First-principles data

DFT (r2SCAN) run on Pt6MnZr (P4/mmm) finished: ρ_calc = 17.47 g/cm3, E_hull (compound itself excluded from the hull) = -5 meV/atom, E_coh per atom = 6.20 eV/atom, N(E_F) = 0.68 per eV per atom